Computed values

## low-density a-InGaZnO$_4$ (ρ = 4.75 g/cm³), In atom (bonded to 5 O; 3.50 Å from the defect) at interstitial H (charge -1; as a hydroxyl; nearest metals Zn at 2.5 Å, In at 2.6 Å, Zn at 2.6 Å, In at 3.0 Å and Zn at 3.0 Å)
LAK on r²SCAN geometries results
remark: such values missed their lab check, which had only other elements; a learned potential made the glass; it may ionize in a larger cell; metals trap two of the electrons, and in HSE06 such forms are almost never as stable as charge +1
nuclear quadrupole interaction constant C_Q(¹¹⁵In): -77 MHz